DFT results

Crystal	Symmetry	System	Functional	Result	experiment
SrGeF$_6$ (strontium hexafluorogermanate)	R-3, rhombohedral	-	r2SCAN	density 4.65 g/cm³; cohesive energy 4.70 eV/atom	-
LaRhSbO	P4/nmm	-	linear response in PBEsol	electron-phonon coupling λ 0.36	-
Na$_2$Ca$_3$AuSb$_3$	Imm2, orthorhombic	-	r2SCAN	mean electron effective mass 0.30 m_e	-
LiNb$_2$ReIn$_2$	P4/mmm, tetragonal	-	PBEsol	density 9.59 g/cm³; states at Fermi level 0.36 per eV per atom	-
Tc$_3$Al	P6$_3$/mmc, hexagonal	-	anisotropic Eliashberg theory in PBEsol	superconducting temperature by anisotropic Eliashberg theory 15.5 K	-
CaCo2PtO6	Cmcm	temperature: 300	r2SCAN	free path beyond which half of the heat is carried at 300 K by the Boltzmann equation in r2SCAN 88.5 nm	-
CsAcGeTe4	P21	-	r2SCAN+rVV10	net magnetic moment 0.0 μB/atom	-
Na3AgBi4	P4/mmm	-	r2SCAN+rVV10	volume 27 Å³/atom	-
BiIrTe	Pca21	-	rev-vdW-DF2	net magnetic moment 0.0 μB/atom	-
LaRhIn$_5$	P4/mmm, tetragonal	-	r2SCAN	volume 24 Å³/atom	-
kesterite-type CZTSe	-	-	r2SCAN	theoretical least direct gap 0.08 eV	band gap 1.0 eV (kesterite, approximate value)
AgNO$_3$ (silver nitrate)	R3m, rhombohedral	wavelength: 800	at 800 nm, r2SCAN carried to HSE06's gap by Miller's rule	largest phase-matched effective d at 800 nm 6.65 pm/V; phase-matched d²/n³ at 800 nm 6.94 pm²/V²; powder-averaged d at 800 nm 5.38 pm/V; largest d for like polarisations at 800 nm 8.05 pm/V	-